Simulation summary

According to r²SCAN+rVV10, the reaction Hf-O + H2 → Hf-H + H-O of one molecule with one Hf-O bond in amorphous HfO2 (at one 2.35 Å bond picked for a low transition state, with the attacked Hf bonded to 6 O, and the leaving O to 3 Hf at angles of 101° and 139° to the bond, at the transition state) (remark: a learned potential made the glass) has a q_Bader(attacked Hf) of 2.62 e, a QTAIM charge of the leaving O atom of -1.26 e, a Bader charge on the attacking H atom of the molecule of -0.46 e and a transferred-H Bader charge of 0.40 e. At the r²SCAN+rVV10 level, the reaction Hf-N + NH3 → Hf-NH2 + H-N of one molecule with one Hf-N bond in Hf2Si2O5N2 (amorphous) (product of attack on Hf (linked to 6 O, 1 N) with N leaving (linked to 1 Si, 3 Hf, at 90°/101°/114° to the bond), for one representative linkage of 2.33 Å) (remark: a learned potential made the glass; other bonds change too) shows a q_Bader(attacked Hf) of 2.60 e, a QTAIM charge of the leaving N atom of -1.79 e, a Bader charge on the N atom of the molecule of -1.39 e and a transferred-H Bader charge of 0.42 e. At the r²SCAN+rVV10 level, the reaction Hf-O + H2O → Hf-OH + H-O of one molecule with one Hf-O bond in HfSiO4 (amorphous) (at one 1.87 Å bond picked for a low product, with the attacked Hf bonded to 6 O, and the leaving O to 2 Hf at an angle of 149° to the bond, in the product) (remark: a learned potential made the glass; other bonds change too; the molecule splits at another bond first; the attacked bond doesn't fully break) shows a q_Bader(attacked Hf) of 2.68 e, a QTAIM charge of the leaving O atom of -1.30 e, a Bader charge on the O atom of the molecule of -1.29 e and a transferred-H Bader charge of 0.63 e.